According to DFT-PBEsol, Pb on the Sn site (Pb_Sn) in CuSnF6 (P-1, #2) (1 in every 4 substituted) has a net spin moment of the cell of 4 μB and a largest spin moment on one atom of 0.758 μB. According to DFT-PBE, Sb on the Zr site (Sb_Zr) in HfZrO4 (C2/m, #12) (25% Sb substitution) has a net spin moment of the cell of 1 μB and a largest spin moment on one atom of 0.149 μB. At the DFT-PBE level, Sn on the As site (Sn_As) (12-fold site) in K5Sr2As3 (Fmmm, #69) (1 in every 9 substituted) shows a net spin moment of the cell of 1.074 μB and a largest spin moment on one atom of 0.248 μB. According to DFT (r2SCAN), Cd on the Al site (Cd_Al) in LaYAl2O6 (R32, #155) (1 in every 8 substituted) has a net spin moment of the cell of 1 μB. At the DFT-PBE level, Fe on the W site (Fe_W) in WMoS2Te2 (P3m1, #156) (1 in every 4 substituted) shows a net spin moment of the cell of 2.027 μB and a largest spin moment on one atom of 1.952 μB. At the DFT-PBEsol level, vanadium on the Zr site (site 1 of 2) in HfZr3O8 (Pmm2, #25) (1 in every 6 substituted) shows a net spin moment of the cell of 0.999 μB and a largest spin moment on one atom of 0.931 μB. At the DFT-PBEsol level, Cd on the Ga site (Cd_Ga) in GaNO4 (I-4, #82) (1 in every 4 substituted) shows a net spin moment of the cell of 1 μB and a largest spin moment on one atom of 0.111 μB. According to vdW-DF-C09, Hg on the In site (Hg_In) (site 2 of 2) in epsilon-InSe (1 in every 16 substituted) (remark: doubtful) has a net spin moment of the cell of 0.000 μB and a largest spin moment on one atom of 0.000 μB. At the DFT-PBE level, a neutral Ta monovacancy (V_Ta) in MgTaNbO6 (P42nm, #102) (simulation box of 36 atoms) (remark: doubtful: the moment doesn't fit the electron count, so bands are partly filled on this k-mesh) shows a net spin moment of the cell of 4.778 μB and a largest spin moment on one atom of 0.965 μB. At the PBE+D3(BJ) level, Sn on the Ga site (Sn_Ga) (site 2 of 6) in In2Ga6TeSe7 (P3m1, #156) (5.56% Sn substitution) (remark: doubtful) shows a net spin moment of the cell of 0.245 μB and a largest spin moment on one atom of 0.033 μB. At the DFT-PBE level, As on the S site (As_S) in a sheet of WS2 (12.5% As substitution) (remark: doubtful) shows a net spin moment of the cell of 0.437 μB and a largest spin moment on one atom of 0.083 μB. According to rSCAN, a neutral Ge monovacancy (V_Ge) (next to 4 Si) in Ge2Si3 (Cm, #8) (simulation box of 30 atoms) (remark: doubtful: the moment doesn't fit the electron count, so bands are partly filled on this k-mesh) has a net spin moment of the cell of 0.667 μB and a largest spin moment on one atom of 0.130 μB. According to DFT-PBE, Au on the Cd site (Au_Cd) in CdZn2S3 (I-4m2, #119) (1 in every 5 substituted) (remark: doubtful: the moment doesn't fit the electron count, so bands are partly filled on this k-mesh) has a net spin moment of the cell of 0.853 μB and a largest spin moment on one atom of 0.207 μB. At the revPBE+D3(BJ) level, a neutral I monovacancy (V_I) in SbI3 (P-31m, #162) (simulation box of 24 atoms) shows a net spin moment of the cell of 0.998 μB and a largest spin moment on one atom of 0.333 μB. At the revPBE+D3 level, P on the S site (P_S) in In2Ga2SSe3 (P3m1, #156) (1 in every 4 substituted) (remark: doubtful) shows a net spin moment of the cell of 0.390 μB and a largest spin moment on one atom of 0.036 μB. According to DFT-PBEsol, a neutral N monovacancy (V_N) (site 1 of 4) in MgZnSi2N4 (P21, #4) (simulation box of 32 atoms) has a net spin moment of the cell of 1 μB and a largest spin moment on one atom of 0.274 μB. At the DFT (r2SCAN) level, V substituting for Ti in TiPN3 (Amm2) (1 in 6) shows a net spin moment of the cell of 1 μB and a largest spin moment on one atom of 0.827 μB. At the DFT (LDA) level, a neutral In monovacancy (V_In) (site 3 of 3) in In5GaP6 (P-4m2, #115) (simulation box of 24 atoms) (remark: doubtful: the moment doesn't fit the electron count, so bands are partly filled on this k-mesh) shows a net spin moment of the cell of 1.226 μB and a largest spin moment on one atom of 0.241 μB. At the DFT (r2SCAN) level, Mg on the Sc site (Mg_Sc) in ScVBr6 (P-31m, #162) (1 in every 6 substituted) shows a net spin moment of the cell of 11 μB and a largest spin moment on one atom of 1.849 μB. According to r2SCAN+rVV10, a neutral Mg monovacancy (V_Mg) in cubic perovskite RbMgF3 (simulation box of 40 atoms) has a net spin moment of the cell of 2 μB and a largest spin moment on one atom of 0.217 μB. According to DFT-PBEsol, In on the Mg site (In_Mg) (next to 1 S and 3 Se) in Mg3SSe2 (Imm2, #44) (1 in every 15 substituted) (remark: doubtful: the moment doesn't fit the electron count, so bands are partly filled on this k-mesh) has a net spin moment of the cell of 0.747 μB and a largest spin moment on one atom of 0.192 μB. According to DFT-PBE, Sn on the Ga site (Sn_Ga) in CdInGaSe4 (I-4, #82) (1 in every 5 substituted) (remark: doubtful: the moment doesn't fit the electron count, so bands are partly filled on this k-mesh) has a net spin moment of the cell of 0.750 μB and a largest spin moment on one atom of 0.100 μB. According to DFT-PBEsol, a neutral As vacancy (next to 3 Ga and 1 In) in In3Ga2As5 (Cm) (30-atom cell) (remark: doubtful: the moment doesn't fit the electron count, so bands are partly filled on this k-mesh) has a net spin moment of the cell of 0.550 μB and a largest spin moment on one atom of 0.040 μB. According to DFT-PBE, Co on the Mn site (Co_Mn) in NaMnO2 (P2/c, #13) (1 in every 8 substituted) has a net spin moment of the cell of 2 μB and a largest spin moment on one atom of 3.052 μB. At the DFT-PBEsol level, a neutral Mg vacancy (site 2 of 4) in Mg7ZnS8 (Cmmm) (32-atom cell) (remark: doubtful: the moment doesn't fit the electron count, so bands are partly filled on this k-mesh) shows a net spin moment of the cell of 1.155 μB and a largest spin moment on one atom of 0.098 μB. According to DFT-PBEsol, N on the O site (N_O) (site 3 of 3) in SrHfO3 (Cmcm, #63) (8.33% N substitution) has a net spin moment of the cell of 0.999 μB and a largest spin moment on one atom of 0.461 μB. At the DFT-PBEsol level, Zr on the La site (Zr_La) in LaCuOSe (P4/nmm, #129) (1 in every 8 substituted) (remark: doubtful: the moment doesn't fit the electron count, so bands are partly filled on this k-mesh) shows a net spin moment of the cell of 0.704 μB and a largest spin moment on one atom of 0.280 μB. At the DFT (LDA) level, Ag on the Mg site (Ag_Mg) in β-MgCl2 (1 in every 9 substituted) shows a net spin moment of the cell of 1 μB and a largest spin moment on one atom of 0.319 μB. According to DFT (r2SCAN), Sb on the Te site (Sb_Te) in ZnHgSTe (Pmm2, #25) (1 in every 8 substituted) (remark: doubtful: the moment doesn't fit the electron count, so bands are partly filled on this k-mesh) has a net spin moment of the cell of 0.651 μB and a largest spin moment on one atom of 0.118 μB. At the PBE+U level, F on the O site (F_O) in TiSiO4 (F-43m, #216) (25% F substitution) shows a net spin moment of the cell of 1 μB and a largest spin moment on one atom of 0.903 μB. According to DFT-PBEsol, Si on the P site (Si_P) (next to 3 Al and 1 Ga) in Ga2AlP2As (P3m1, #156) (1 in every 8 substituted) (remark: doubtful) has a net spin moment of the cell of 0.000 μB and a largest spin moment on one atom of 0.000 μB. According to DFT-PBEsol, neutral F at an interstitial site (F_i) in alpha-CsCl (Pm-3m, #221) (simulation box of 32 atoms) has a net spin moment of the cell of 1 μB and a largest spin moment on one atom of 0.366 μB.